First-principles data

At the PBEsol ΔSCF on r2SCAN+rVV10 geometries level, a surface Al atom (bonded to 3 N, and to N of the adsorbate; 0.1 Å above the adsorbate-free surface's top heavy atom; one of 3 alike) beside reacted W(NtBu)2(NMe2)2 (split into C10H24N3W (on Al and N) and C2H6N (on Al)) on bare AlN(10-10) (coverage 0.59 per nm²) (remark: its lab check passed, but had no case like this; other products may be lower) shows an Al 2p3/2 chemical shift referenced to the substrate's own Al 2p3/2 line of 0.11 eV.

According to HSE06 ΔSCF on r2SCAN+rVV10 geometries, a surface Al atom (bonded to 3 O, and to N of the adsorbate; 0.2 Å below the adsorbate-free surface's top heavy atom) beside intact adsorbed HNMe2 on bare a-Al2O3 (adsorbed at an areal density of 0.90/nm²) (remark: one small patch, and a learned potential made the glass) has an Al 2p3/2 chemical shift referenced to the substrate's own Al 2p3/2 line of -0.86 eV.

At the PBEsol ΔSCF on r2SCAN+rVV10 geometries level, an Al atom (bonded to 2 C and Cl, and to As of the surface) of intact adsorbed AlMe2Cl on clean GaAs(110) surface (adsorbed at an areal density of 0.74/nm²) (remark: not checked against measurements) shows a ΔBE(Al 2p3/2) vs. Al bonded to 2 C and Cl in AlMe2Cl(g) of -2.35 eV.

At the HSE06 ΔSCF on r2SCAN+rVV10 geometries level, an Al atom (bonded to 3 C, and to O of the surface) of intact adsorbed Al(iPr)3 on α-cristobalite SiO2(101) with 4.9 single silanols per nm² (coverage 0.61 per nm²) (remark: not checked against measurements) shows a core-level Al 2p3/2 binding-energy shift (relative to Al bonded to 3 C in gaseous Al(iPr)3) of -1.35 eV.

At the PBEsol ΔSCF on r2SCAN+rVV10 geometries level, an Al atom (bonded to C and 2 Cl, and to 3 Ru of the surface) of intact adsorbed AlMeCl2 on clean (0001) surface of ruthenium (adsorbed at an areal density of 0.99/nm²) (remark: not checked against measurements; at best metastable, as a reacted form is lower) shows a core-level Al 2p3/2 binding-energy shift (relative to Al bonded to C and 2 Cl in gaseous AlMeCl2, after adding the adsorbate-free surface's work function) of -3.21 eV.

According to PBEsol ΔSCF on r2SCAN+rVV10 geometries, an Al atom (in C2H6AlO; bonded to O and C, and to 2 O of the surface) of the adsorbed product of the step O-AlEt2* + H2O → O-AlEt(OH)* + C2H6 (earlier: AlEt3 monomer binds at O-H and loses Et as C2H6) on a-InGaZnO4 (6.9 OH/nm²) (adsorbed at an areal density of 0.86/nm²) (remark: not checked against measurements; one small patch, and a learned potential made the glass; the surface is metastable, as it has a lower form; the product may have lower forms) has an Al 2p3/2 CLS (reference: Al coordinated to 3 C in a free Et3Al molecule) of -1.20 eV.

According to PBEsol ΔSCF on r2SCAN+rVV10 geometries, an Al atom (bonded to C and 2 Cl, and to Si of the surface) of intact adsorbed AlMeCl2 on bare NiSi(010), in the setting Pnma, whose b is the shortest axis (coverage 0.89 per nm²) (remark: not checked against measurements; the thin slab distorts; the surface is metastable, as it has a lower form; at best metastable, as a reacted form is lower) has a core-level Al 2p3/2 binding-energy shift (relative to Al bonded to C and 2 Cl in gaseous AlMeCl2, after adding the adsorbate-free surface's work function) of -3.20 eV.

According to r2SCAN ΔSCF on r2SCAN+rVV10 geometries, an Al atom (bonded to 3 N, and to O of the surface) of intact adsorbed Al(NMe2)3 on Ir(111)-(2×2) with 0.25 ML of O in fcc sites (adsorbed at an areal density of 0.98/nm²) (remark: not checked against measurements) has a core-level Al 2p3/2 binding-energy shift (relative to Al bonded to 3 N in gaseous Al(NMe2)3, after adding the adsorbate-free surface's work function) of 0.21 eV, an initial-state part of the Al 2p3/2 shift (relative to Al bonded to 3 N in gaseous Al(NMe2)3, after adding the adsorbate-free surface's work function) of 2.21 eV and a final-state (screening) part of the Al 2p3/2 shift (relative to Al bonded to 3 N in gaseous Al(NMe2)3, after adding the adsorbate-free surface's work function) of -2.00 eV.

According to HSE06 ΔSCF on r2SCAN+rVV10 geometries, an Al atom (bonded to 3 Cl, and to 2 O of the surface) of intact adsorbed AlCl3 on pristine (001) facet of m-HfO2 (adsorbed at an areal density of 0.95/nm²) (remark: not checked against measurements; the surface is metastable, as it has a lower form; at best metastable, as a reacted form is lower) has a XPS chemical shift of Al 2p3/2 vs. Al bonded to 3 Cl in AlCl3(g) of -2.86 eV.